formula & case & functional & V 3d contribution to the orbital from which the electron is removed in vertical ionisation [%] & RMS radius of the orbital vacated by vertical ionization [Å] \\
\hline
gaseous V(SMe)4 & name: tetrakis(methanethiolato)vanadium & ωB97M-V//ωB97X-D3(BJ) & 88 & 1.3 \\